crystal	symmetry	functional	remark	energy of formation [eV/atom]
cubic LiIrNiGa	F-43m, No. 216	PBEsol	-	-0.32
orthorhombic Zr3Fe2Cu	Cmmm, No. 65	MS-B86bl	doubtful: it includes the strain energy of another functional's geometry	-0.18
monoclinic LiSeAsTe	Cm, No. 8	PET-OMat-S (machine-learned potential)	-	-0.41
cubic Au3PS4	P-43m, No. 215	PBEsol	-	0.06
Cd2Ru3O8	C2/m	PBEsol	-	-1.00
trigonal ordered CsLaS0.5Se1.5	P3m1, No. 156	SevenNet-l3i5 (machine-learned potential)	-	-1.84
trigonal Hf4WSe5Te5	P3m1, No. 156	PET-OMat-S (machine-learned potential)	doubtful: it includes the strain energy of another functional's geometry	-0.84
orthorhombic Nb8Fe	Fmmm, No. 69	MACE-MPA-0 (machine-learned potential)	-	0.00
GaAlPSb	P-4m2	r2SCAN	-	-0.35
monoclinic BaAs3	P21/c, No. 14	PBEsol	-	-0.60
Cd5MgS5Se	Cm	PET-OMat-S+D3(BJ) (machine-learned potential)	-	-0.79
trigonal Sn2Sc2Te5	P-3m1, No. 164	rev-vdW-DF2	-	-0.77